Computed values

TlHSe [Pm, no. 6] by r²SCAN+rVV10 → formation energy -0.21 eV/atom
TiFe2Co2Au [Imm2], +2% biaxial strain in the (001) plane, other dimensions held by PBEsol (remark: doubtful) → frequency of the lowest Γ-point optical mode (negative values denote imaginary frequencies) 117.8 1/cm
ordered SnSe0.5S0.5 [Pm, no. 6] by LDA (remark: doubtful: the gap is so narrow that the bands may be crossed or inverted) → theoretical band-gap energy 0.02 eV
Ni6SiSb [P4/mmm, no. 123] by HSE06 → mean atomic volume 11.4 Å³ per atom
Ba2Zn3Si [P-6m2, no. 187] by AM05 (remark: doubtful: it includes the strain energy of another functional's geometry) → formation energy -0.23 eV/atom
BaLaS2F [P4/nmm, no. 129], -0.5% biaxial strain in the (100) plane by PBEsol → E_strain 0.374 meV atom⁻¹, half-trace of the in-plane stress tensor (compression negative) -0.478 GPa
Mo2Pb3Sb [Fmm2] by HSE06 → B0 118 GPa
GaSnSb [P-3m1], -3% uniaxial strain along [1-100] by OFR2 → near-Fermi-level density of states (DOS, window half-width ≈ 0.2 eV) 0.036 states/eV per atom, E_strain 5.911 meV atom⁻¹, uniaxial tensile stress (negative in compression) -2.006 GPa
MAX-phase V2GeC by LDA → near-Fermi-level density of states (DOS, window half-width ≈ 0.2 eV) 0.660 states/eV per atom
CaCrOSe [Pmn2_1, no. 31] by PBEsol+DMFT → highest long-lived on-site d-electron moment in the paramagnetic (PM) phase 3.821 μB, maximum short-time (τ = 0) d-shell moment 3.971 μB
ordered Cs0.5K0.25Rb0.25CaSb [I4mm, no. 107], -1.5% uniaxial strain along [100] by vdW-DF-cx → mean atomic volume 40.6 Å³ per atom
SrAlGaB2O7 [R3, no. 146], +3% biaxial strain in the (0001) plane by r²SCAN+D3(BJ) → theoretical smallest direct gap 4.830 eV